Calculated properties

| crystal | space group | system | functional | remark | result |
|---|---|---|---|---|---|
| gaseous GaH(OEt) | - | name: ethoxohydridogallium | PBE0-D3(BJ)//ωB97X-D3(BJ) | not checked against measurements | vertical ionization energy 7.99 eV; adiabatic ionization energy 6.92 eV; vertical electron affinity 0.96 eV; adiabatic electron affinity 1.47 eV; anion vertical detachment energy 1.86 eV |
| monoclinic HfO2 | P21/c | vacancy of O next to a vacancy of O, in its lowest form at each charge | DFT-HSE06 | the pair may not be bound; the supercell may bias an open shell's anisotropy; not checked against measurements | slope of the formation energy with tensile biaxial strain in the (001) plane (charge +3, Fermi level at the valence band top) 69 meV/%; slope of the formation energy with tensile strain under uniaxial stress along [100] (charge +3, Fermi level at the valence band top) 91 meV/% |
| gas-phase reaction Cu(iPrCp) → Cu + iPrCp | - | - | a collision-limit estimate on ωB97M-V//PBE0-D3(BJ) | not checked against measurements | log10 of an upper bound on the high-pressure rate constant in s⁻¹ (200 °C) -7.6; log10 of an upper bound on the high-pressure rate constant in s⁻¹ (300 °C) -3.3; log10 of an upper bound on the high-pressure rate constant in s⁻¹ (400 °C) -0.3 |
| isolated neutral Sc–Te atom pair | - | lowest-lying state found, classical elastic scattering, repulsive part of the interaction, vs. relative kinetic energy | scalar-relativistic PBE0 | not checked against measurements | momentum-transfer cross section (at 100 eV) 4.84 Å²; momentum-transfer cross section (at 300 eV) 2.90 Å²; momentum-transfer cross section (at 1000 eV) 1.46 Å²; momentum-transfer cross section (at 3000 eV) 0.736 Å² |
| gas-phase dissociative electron attachment e⁻ + PH2(OEt) → PH(OEt)⁻ + H | - | - | r2SCAN-D4//ωB97X-D3(BJ) | not checked against measurements | thermochemical threshold energy at 0 K 2.44 eV |
| diamond cubic Si | - | Na-Pt pair (Naᵢ–Pt_Si), spin state with total moment 1 μB for defect charge 0 and 0 μB for defect charge -1 | HISS | the spin is unsure; such values missed their lab check | vertical emission energy if radiative (electron capture at charge 0) 0.20 eV; vertical photoionization energy (electron release from charge -1) 0.51 eV; vertical emission energy if radiative (hole capture at charge -1) 0.92 eV; vertical photoionization energy (hole release from charge 0) 1.22 eV |
| gaseous ScHEt | - | name: ethylhydridoscandium | ωB97M-V//ωB97X-D3(BJ) | not checked against measurements; spin-contaminated | adiabatic electron affinity 0.65 eV |
| gaseous CoCl(OH)⁺ | - | quintet, cation of: chloro(hydroxo)cobalt | ωB97X-D3(BJ) | - | Co-Cl distance 2.026 Å; Co-O distance 1.676 Å; Cl-Co-O angle 180 degrees |
| In(NMe2)3 adsorbed on amorphous InGaZnO4 with 6.9 OH per nm² | - | undissociated, 0.86 molecules/nm² | r2SCAN+rVV10 | one small patch, and a learned potential made the glass; the surface is metastable, as it has a lower form | shortest bond from adsorbate N to surface Ga 2.02 Å; shortest bond from adsorbate In to surface O 2.09 Å; shortest hydrogen bond (O-H···N, from the surface's H to the acceptor) 1.60 Å; largest change in In-N bond length on adsorption 0.183 Å; largest change in C-N bond length on adsorption 0.031 Å |
| the gas-phase reaction WF → W + F | - | - | ωB97M-V//PBE0-D3(BJ) | a ground state's spin is unsure | bond dissociation enthalpy at 298 K 523.8 kJ/mol; Gibbs energy of reaction at 298 K and 1 bar 496 kJ/mol; Gibbs energy of reaction at 500 K and 1 bar 476 kJ/mol; Gibbs energy of reaction at 700 K and 1 bar 456 kJ/mol |
| *HCO → *CH + *O on Al₃Ti(110) (Al-terminated) | - | - | harmonic transition-state theory on rev-vdW-DF2 | this method missed its lab check on barriers | log10 of the forward rate constant in s⁻¹ (200 °C) 12.0; log10 of the forward rate constant in s⁻¹ (300 °C) 12.2; log10 of the forward rate constant in s⁻¹ (400 °C) 12.3; log10 of the backward rate constant in s⁻¹ (300 °C, per site at unit coverages) -5.4 |
| cubic AlRh | Pm3̄m | substitutional Pd on the Al sublattice at an anti-phase boundary on (110), 1/2[11̄1] translation, with the structure then moved off ideal parallel to the fault plane | DFT-r2SCAN | - | Bader charge of Pd (on the site nearest the fault plane) -0.57 e; distance from Pd to its nearest atom (on the site nearest the fault plane) 2.592 Å; Bader charge of Pd (far from the fault) -0.39 e; distance from Pd to its nearest atom (far from the fault) 2.66 Å; relaxation volume (far from the fault) 2.9 Å³ |
| adsorbed P2 on Ir(211) | - | - | r2SCAN+rVV10//rev-vdW-DF2 | the same calculation in rev-vdW-DF2 missed its lab check; a pose with a barely broken bond is lower; some starts fell apart, so it may be short-lived | formation energy (against PH3(g) and H2(g)) -4.50 eV |
| Ti(NH)I₃* → Ti(HI)NI₂* on N/Ti-terminated TiN(100) | - | - | optB88-vdW//rev-vdW-DF2 | this method puts whole depositions too far uphill; a bond is so stretched that an adsorbate may be little more than its pieces | reaction energy (each species adsorbed separately) 2.24 eV |
| AuAl | P21/m | (001) top surface, current in that plane and perpendicular to [010], single crystal with fully diffuse surfaces | r2SCAN + a Boltzmann size-effect model | not checked against measurements; its bulk resistivity comes from a calculation that missed its lab check | thin-film resistivity at 295 K (5 nm thick) 30.8 μΩ cm; thin-film resistivity at 295 K (10 nm thick) 25.0 μΩ cm; thin-film resistivity at 295 K (20 nm thick) 21.8 μΩ cm |
| bare Ru(0001) | - | reaction APTES → C9H22NO3Si* + H* (by C-H scission; APTES = (3-aminopropyl)triethoxysilane), 1.01 nm² cell | RPBE//r2SCAN+rVV10 | r2SCAN+rVV10 missed its lab check on barriers; crowded by its periodic images | activation barrier (from the adsorbed state) 0.69 eV; transition-state energy (relative to the separated reactants) 1.34 eV |
| isolated neutral N–Lu atom pair | - | lowest state found, head-on (180° c.m. scattering), c.m. energies | scalar-relativistic ωB97M-V | not checked against measurements | distance of closest approach (at 1000 eV) 0.4536 Å; distance of closest approach (at 3000 eV) 0.3053 Å |
| reaction Ir(CH₂CHCH₂)(CO)₃* → Ir(CO)₃* + CH₂CHCH₂* on Si-terminated IrSi(011) (axes b < a < c) | - | - | optB88-vdW//rev-vdW-DF2 | this method puts whole depositions too far uphill | reaction energy (each species adsorbed separately) -0.89 eV |
| amorphous SiO₂ surface with 4.1 OH groups per nm² | - | band of the bend of OH bonded to Si (mixed with the Si-O stretch of OH bonded to Si; motion of the slab's own bonds; the higher in wavenumber of 2 such; one mode per cell) at the reacting site before the step O-H* + SiH2I2 → O-SiH2I* + HI, cell area 1.5 nm² | r2SCAN+rVV10 | such values missed their lab check in r2SCAN+rVV10; one small patch, and a learned potential made the glass; less sure, as it couples to atoms that were held | harmonic wavenumber 868 cm-1 |
| an isolated pair of neutral Si and Ru atoms | - | lowest electronic state found, relative to the separate atoms | scalar-relativistic r2SCAN | not checked against measurements | interaction energy (0.2 Å apart) 11115.4 eV; interaction energy (0.25 Å apart) 6807.6 eV; interaction energy (0.3 Å apart) 4463.9 eV; interaction energy (0.35 Å apart) 3102.9 eV; interaction energy (0.4 Å apart) 2220.1 eV; interaction energy (0.45 Å apart) 1588.8 eV |
| isolated neutral Mn–Tl atom pair | - | zero of energy at infinitely separated atoms, lowest electronic state obtained | scalar-relativistic PBE0 | not checked against measurements | interaction energy (0.3 Å apart) 11102.0 eV; interaction energy (0.35 Å apart) 7342.5 eV; interaction energy (0.4 Å apart) 4999.0 eV; interaction energy (0.45 Å apart) 3527.3 eV; interaction energy (0.5 Å apart) 2557.8 eV; interaction energy (0.6 Å apart) 1390.3 eV |
| monoclinic ZrO2 | P21/c | C on O's site next to N on O's site, in its lowest form at each charge | DFT-HSE06 | the supercell may bias an open shell's anisotropy; not checked against measurements | transition level above the valence band top at a hydrostatic volume change of -1.5% (+3/+2) 2.929 eV; transition level above the valence band top at a hydrostatic volume change of +1.5% (+3/+2) 3.027 eV; transition level above the valence band top at -2% biaxial strain in the (001) plane (+3/+2) 2.986 eV; transition level above the valence band top at +2% biaxial strain in the (001) plane (+3/+2) 3.048 eV; transition level above the valence band top at -1% strain under uniaxial stress along [100] (+3/+2) 3.002 eV; transition level above the valence band top at +1% strain under uniaxial stress along [100] (+3/+2) 2.939 eV |
| gas-phase ion-pair formation e⁻ + TiEtCl2 → TiEtCl⁺ + Cl⁻ + e⁻ | - | - | CCSD(T)//ωB97X-D3(BJ) | not checked against measurements | thermochemical threshold energy at 0 K 8.22 eV |
| AlH(CH3)2 adsorbed on Al/Ni-terminated NiAl(110) | - | - | RPBE//rev-vdW-DF2 | the same calculation in rev-vdW-DF2 missed its lab check | adsorption energy (negative if bound) -1.06 eV; formation energy (against Al(s), CH4(g) and H2(g)) 0.75 eV |
| gas-phase reaction SnCl3(NHiPr) → SnCl3(NH2) + propene | - | - | ωB97M(2)//PBE0-D3(BJ) | not checked against measurements | activation enthalpy at 298 K (one step) 293.9 kJ/mol |
| cobalt substituting for silicon at the Σ5 (310)[001] symmetric tilt grain boundary in fluorite CoSi₂ | - | antisite on the Si sublattice, 0.2 Å from the boundary plane, areal density 1/0.89 nm⁻² | DFT-r2SCAN | not checked against measurements | segregation energy from a substitutional site in bulk CoSi2 (negative if bound) -0.55 eV |
| amorphous indium zinc oxide with an atomic In:Zn ratio of 1:3 | - | In atom (neighbours O at 2.06, 2.20, 2.20, 2.22 and 2.24 Å; nearest metal Zn at 3.39 Å; 5.4 Å from the defect) at an O vacancy (charge +1; the missing O was bonded to 1 In and 3 Zn; nearest metals In at 1.9 Å, Zn at 2.2 Å, Zn at 2.5 Å, Zn at 2.5 Å and In at 3.3 Å) | HSE06 on r2SCAN geometries | a learned potential made the glass; it may ionize in a larger cell; this form is never the stable one in HSE06 | net s spin on the atom (in its PAW sphere) 0.003 electrons; net p spin on the atom (in its PAW sphere) 0.000 electrons; net d spin on the atom (in its PAW sphere) 0.000 electrons |
| amorphous indium zinc oxide with an atomic In:Zn ratio of 2:1 | - | In atom (bonded to 6 O at 2.07 to 2.34 Å), non-defective cell, melt-quench realization 1 | DFT-r2SCAN | such values missed their lab check, which had only other elements; a learned potential made the glass; the sign means little, as η is near 1 | quadrupole coupling C_Q of ¹¹⁵In -240 MHz; field-gradient asymmetry η 0.90 |
| a C dangling bond (backed by three Si) with added F near the interface of SiO2 on the polar faces of 4H-SiC (model 3) | - | 0.9 Å into the 4H-SiC from interface 2, the C face, (000-1), of 4H-SiC against SiO2 | HISS | one site in one model; the site was built around H, so may be tight; a lower structure may be missing; a nearby site is lower; a lower state of another sort isn't counted; not checked against measurements | binding energy (positive if bound) relative to a free F atom (charge -1 before and after) 2.11 eV |
| H at an interstitial site in amorphous In-Ga oxide (In:Ga = 1:1 at. ratio) | - | averaged over sites, E_F = CBM, ½H₂ reference | DFT-r2SCAN | a learned potential made the glass; not checked against measurements; some of its traps are shallow in r2SCAN, and may ionise in a larger cell | formation energy (charge -1) 0.94 eV |
| Sc-doped wurtzite AlN with Sc on 41.7% of cation sites | - | (0001) thin film under +2% biaxial strain, one quasirandom Al₂₈Sc₂₀N₄₈ supercell | DFT-r2SCAN | not checked against measurements | static permittivity perpendicular to c (at fixed strain) 10.11; static permittivity along c (at fixed strain) 17.07 |
| orthorhombic GeSe | - | F at the Se position (F_Se) | DD-RSH-CAM | this method missed its lab check | transition level above valence band (+1/-1) 0.86 eV; transition level below conduction band (+1/-1) 0.44 eV |